Computed values

formula & symmetry & theory & second-order elastic constant C$_{44}$ [GPa] & second-order elastic constant C$_{55}$ [GPa] & second-order elastic constant C$_{66}$ [GPa] \\
\hline
Cu$_2$CdSiSe$_2$S$_2$ & Fmm2, #42 & DFT-r2SCAN & 36.5 & 38.7 & 17.5 \\